Ca₃LaCd₄Si₄ (C2/m, monoclinic) by DFT (PBEsol) => bulk modulus B 53 GPa
ZrPt2S4Se2 (Cm) by rev-vdW-DF2 => bulk modulus B 41 GPa
Cs4Sr4AsPBi2 (I4mm) by MACE-MPA-0 (machine-learned potential) => bulk modulus B 17 GPa
TiNbGa₆ (P4/mmm, tetragonal) by DFT (PBEsol) => bulk modulus B 126 GPa
NbNi₂Si₂ (I4/mmm, tetragonal) by PET-OMat-S (machine-learned potential) => bulk modulus B 190 GPa
Nb₂SSe₃ (P3m1, trigonal) by rVV10 => bulk modulus B 48 GPa
SrRhF₆ (R3̄, rhombohedral) by SevenNet-l3i5 (machine-learned potential) => bulk modulus B 15 GPa
BaSr2S3 (P-3m1) by DFT (PBEsol) => bulk modulus B 51 GPa
RbKPdBr₂Cl₂ (P2/m, monoclinic) by AM05 => bulk modulus B 12 GPa
TiVNb₂N₂ (Imm2, orthorhombic) by PET-OMAD-S (machine-learned potential) => bulk modulus B 202 GPa
La₅AgS₈ (F4̄3m, cubic) by PET-MAD-S 1.6 (machine-learned potential) => bulk modulus B 48 GPa
K₂GaH₅ (P4/mmm, tetragonal) by N12 => bulk modulus B 22 GPa